Crystal; Space group; Case; Theory; Result
InBi; -; (110) film, about 10 Å thick; PW91; calculated electronic band gap 0.19 eV
PtPd2NiSi4; Pm; -; optB88-vdW; electronic density of states near the Fermi level (within about 0.4 eV) 0.280 states/eV per atom